First-principles data

rev-vdW-DF2 predicts that the band of the Ge-H stretch of GeH bonded to three Si (one mode per cell) at the reacting site after the step PH3(g) → PH2* + H* (at the two atoms of one dimer (bare Si and bare Ge)) on (2×1) reconstruction of clean Si(001) (2.4 nm² supercell) (remark: the product may have lower forms) has an average bond length for the stretching mode of 1.553 Å.
DFT-PBEsol gives the band of the Si-N stretch of NH2 bonded to Hf and Si (mixed with the motion of the slab's own bonds; 2 modes per cell) at the reacting site after the step N-H* + HfCl4 → N-HfCl3* + HCl on (101)-oriented alpha-cristobalite SiO2 with 4.9 surface NH2 sites per nm² (1.6 nm² supercell) (remark: one of several forms of this termination; the product may have lower forms) an average bond length for the stretching mode of 1.748 Å.